DFT results

| crystal | space group | system | functional | remark | calculated band-gap energy [eV] | lab value |
|---|---|---|---|---|---|---|
| YZnSn2 | P4/nmm | (100) surface, 6.5 Å film | HSE06 | - | 0.00 | - |
| Ba$_{2}$Zn$_{2}$O$_{2}$SeTe | P3m1 | - | HSE06 | - | 1.93 | - |
| Hf$_{4}$Ru$_{3}$Ir(100) | I4/mmm | 6.8 Å thick | HISS | - | 0.00 | - |
| NbPt$_{6}$Ni$_{2}$(100) | C2/m | 16.5 Å thick | HSE06 | - | 0.00 | - |
| In8AlGaP6Sb4 | C2 | - | HSE06 | - | 0.59 | - |
| Pd2Au8Al | C2/m | (100) surface, 20.7 Å film | HSE06 | - | 0.00 | - |
| Ga5PAs4 | I-4m2 | (100) surface, 6.0 Å film | GGA-PBEsol | doubtful: the gap is so narrow that the bands may be crossed or inverted | 0.13 | bulk GaP0.2As0.8 (alloy, F-43m): band gap = 1.65 eV (300 K, direct, electroreflectance) |
| RhSbO$_{4}$(010) | P2$_{1}$/c | 6.9 Å thick | GGA-PBEsol | - | 0.27 | - |